DFT results

Q: What does B2GP-PLYP-D3(BJ)//ωB97X-D3(BJ) give for the gas-phase dissociative ionization e⁻ + MoO2Cl(NEt2) → MoOCl(NEt2)⁺ + O + 2 e⁻ (remark: not checked against measurements; spin-contaminated)?
A: The thermochemical threshold at 0 K is 14.17 eV.

Task: estimate the PBEsol ΔSCF on r²SCAN+rVV10 geometries result for a surface Si atom (bonded to Si and 4 Ti, and to Hf of the adsorbate; level with the adsorbate-free surface's top heavy atom; one of 2 alike) beside intact adsorbed HfI4 on bare C54-phase TiSi2(001) (coverage = 0.64/nm2) (remark: its lab check passed, but had no case like this; the thin slab distorts; the surface is metastable, as it has a lower form).
Answer: Si 2p3/2 binding energy (referenced to the Fermi level, calibrated to one measured line) 99.13 eV and silicon 2p3/2 core-electron binding energy shift (ΔCEBE) from the same level in the substrate -0.02 eV

Task: estimate the transition-state theory on rev-vdW-DF2//r²SCAN+rVV10 result for the reaction Si-H* + MoCl5 → Si-MoCl4* + HCl on α-cristobalite SiO2(101) surface with 4.9 Si-H groups per nm² (10 Pa gas pressure, 1.63 nm² cell) (remark: this method missed its lab check on sticking probabilities; with estimated vibrations).
Answer: lg(r_net / s⁻¹) per site, competing pathways excluded, T = 150 °C -12.5, lg(r_net / s⁻¹) per site, competing pathways excluded, T = 250 °C -10.3, lg(r_net / s⁻¹) per site, competing pathways excluded, T = 350 °C -8.8 and lg(r_net / s⁻¹) per site, competing pathways excluded, T = 450 °C -7.7

Q: What does RPBE-D3//r²SCAN+rVV10 give for pyridine adsorbed on fluorinated bixbyite In2O3(111), with 3.4 bridging F per nm² (coverage 0.56 per nm², intact) (remark: not checked against measurements)?
A: The ΔE_ads (negative means binding) is -1.17 eV.

Task: estimate the RPBE + a Boltzmann size-effect model result for fcc Ir (Fm-3m) (averaged over orientations, single crystal with fully diffuse surfaces) (remark: not checked against measurements).
Answer: resistivity of a 5 nm wide square wire at 295 K 12.4 μΩ·cm, resistivity of a 10 nm wide square wire at 295 K 8.60 μΩ·cm, resistivity of a 20 nm wide square wire at 295 K 6.72 μΩ·cm and resistivity of a 50 nm wide square wire at 295 K 5.65 μΩ·cm

Q: What does RPBE ΔSCF on r²SCAN+rVV10 geometries give for a C atom (bonded to 2 H, C and Zn) of intact adsorbed ZnEt2 on p(2×1)-O/Mo(110) (0.5 ML, threefold hollow) (coverage = 0.89/nm2) (remark: not checked against measurements; at best metastable, as a reacted form is lower)?
A: The core-level C 1s binding-energy shift (relative to C bonded to 2 H, C and Zn in gaseous ZnEt2, after adding the adsorbate-free surface's work function) is -1.44 eV.

Q: What does PBE0-D3(BJ) on r²SCAN+rVV10 geometries give for the reaction Hf-O + NH3 → Hf-NH2 + H-O of one molecule with one Hf-O bond in amorphous HfO2 (at one 3.55 Å bond picked for a low transition state, with the attacked Hf bonded to 6 O, and the leaving O to 3 Hf at angles of 85°, 95° and 126° to the bond) (remark: barely checked against measurements; a learned potential made the glass; other bonds change too; probably about 0.2 eV too low, to judge by coupled cluster on molecules; the search is unsure in glasses with a metal; the attacked bond doesn't fully break; counted from a lower form of the glass)?
A: The transition-state energy relative to the gas-phase molecule and pristine glass is 0.64 eV.

Task: estimate the DLPNO-CCSD(T)/CBS//B3LYP-D4 plus ωB97M-V/SMD solvation with no outer waters and a literature proton hydration energy result for [SbCl2(OH)2]⁻ + H2O = [SbCl2(OH)3]²⁻ + H⁺ (aqueous) (remark: the same calculation in ωB97M-V/SMD missed its lab check; the method's mean absolute error on like measurements is 4.4 log units).
Answer: −log₁₀ K_a (T = 25 °C) 12.8

Q: What does r²SCAN+rVV10//PBE0-D3(BJ) give for the gas-phase reaction Al(C2H5)2F → AlH(C2H5)F + C2H4 (remark: the same calculation in ωB97M-V missed its lab check)?
A: The reaction enthalpy Δ_rH at T = 298 K is 131.6 kJ mol⁻¹.

Q: What does r²SCAN-D4//ωB97X-D3(BJ) give for the gas-phase DEA channel Mo(NH2)2 + e⁻ → Mo(NH2)⁻ + NH2 (remark: not checked against measurements)?
A: The thermochemical threshold at 0 K is 3.08 eV.

Task: estimate the ωB97M-V//ωB97X-D3(BJ) result for gaseous NiCp2⁺ (cation of: bis(cyclopentadienyl)nickel) (remark: a structure keeps a stray imaginary mode).
Answer: multiplicity of the most stable spin state 2

Q: What does r²SCAN + Boltzmann transport give for hexagonal WC (P-6m2) (remark: this method missed its lab check)?
A: The ρ_ph along the a axis at 673 K is 39.0 μΩ·cm, the c-axis phonon-limited resistivity at 673 K is 38.6 μΩ·cm and the direction-averaged phonon-limited resistivity at 673 K is 38.9 μΩ·cm.

Task: estimate the HSE06 on r²SCAN geometries result for an O atom (bonded to 2 In, 1 Ga and 1 Zn; 3.43 Å from the defect) at an O vacancy holding one H (charge -1; as H on metal; the missing O was bonded to 3 In; nearest metals In at 1.6 Å, In at 1.9 Å, In at 2.1 Å, Zn at 3.0 Å and Zn at 3.3 Å) in low-density a-InGaZnO4 (ρ = 4.75 g/cm³) (remark: such values missed their lab check; a learned potential made the glass; it may ionize in a larger cell; metals trap two of the electrons, and in HSE06 such forms are almost never as stable as charge +1).
Answer: ¹⁷O quadrupolar coupling constant C_Q -2.65 MHz

Task: estimate the DFT-HSE06 result for the F_{O} defect in cubic Sc2O3 (Ia-3, #206) (using elemental reference phases for the atomic chemical potentials) (remark: not checked against measurements).
Answer: E_form (E_F at midgap) -1.06 eV, favored charge state for the Fermi level at the gap center 1 e, ΔE_f(q = +1) with the Fermi energy at the VBM -3.92 eV, ΔE_f(q = 0) with the Fermi energy at the VBM 1.47 eV and ΔE_f(q = -1) with the Fermi energy at the VBM 6.98 eV

Task: estimate the HSE06+D3(BJ)//r²SCAN+rVV10 result for Rh6 cluster adsorbed on clean alpha-Al2O3(0001) (lowest total energy among the structures sampled, no cluster-surface reaction) (remark: the same calculation in r2SCAN+rVV10 missed its lab check; the program warned about an electronic state; the flat form isn't level).
Answer: island binding energy per atom with respect to well-separated adatoms (> 0 if bound) 1.30 eV, energy released per atom on forming the adsorbed cluster from free gas-phase atoms (positive if exothermic) 3.21 eV and fragmentation energy into adsorbed clusters of 4 and 2 atoms 2.42 eV

Q: What does r²SCAN+rVV10 give for an unsupported (111) nanosheet comprising 5 cationic layers of orthorhombic Pca21-ZrO2 (P ∥ c, 6 H2O(ads) per face, 46 Å² cell) (remark: not checked against measurements)?
A: The Δd_1,2/d_bulk (cation layers counted from the positive-polarization face) is 0.9 %, the Δd_2,3/d_bulk (cation layers counted from the positive-polarization face) is 0.7 %, the Δd_3,4/d_bulk (cation layers counted from the positive-polarization face) is 0.6 % and the Δd_4,5/d_bulk (cation layers counted from the positive-polarization face) is 0.3 %.